Simulation summary

| compound | space group | case | method | average volume per atom [Å³/atom] |
|---|---|---|---|---|
| Ca3SnF2 | Cmcm | - | r²SCAN+D3(BJ) | 22.5 |
| Mo4Pd | Fmmm, orthorhombic | - | DFT (r2SCAN) | 15.4 |
| Rb3TeF | Pm-3m | +2% biaxial strain in the (001) plane | DFT (r2SCAN) | 34.7 |
| CsGeSb | P3m1, trigonal | - | vdW-DF3-opt2 | 35.4 |
| Zn3CdS2Se2 | Cm | - | DFT (PBEsol) | 22.1 |
| Ca2Pd3Si | R-3m | - | HISS | 18.4 |
| Ba4N2ClI | R-3m, rhombohedral | - | DFT (r2SCAN) | 29.8 |
| In2SeS | Pmn2_1, orthorhombic | - | SCAN+rVV10 | 25.2 |
| K3TaSe3S | Cm | - | DFT (PBEsol) | 31.8 |
| MgCdGe2BiAs3 | P1, triclinic | - | DFT-LDA | 26.0 |
| Sr2ZnO2Cl2 | C2/m | - | DFT (r2SCAN) | 20.3 |
| TaWSi2C4 | P3m1, trigonal | - | DFT (r2SCAN) | 11.9 |